| Compound | System | Theory | Remark | Cell parameter a (kept at the isolated-layer value) [angstrom] | Interlayer binding energy per interface [meV/Å^2] | Electrostatic potential difference (vacuum above minus vacuum below) [mV] | out-of-plane dipole moment per unit area P_2D (positive upward) [pC/m] |
|---|---|---|---|---|---|---|---|
| 5-layer stack of BN in Ab Bc Ab Bc Ab stacking | bottom-up stacking notation, uppercase anions | optB86b-vdW | not checked against measurements | 2.510 | 25.54 | 0.0 | 0.000 |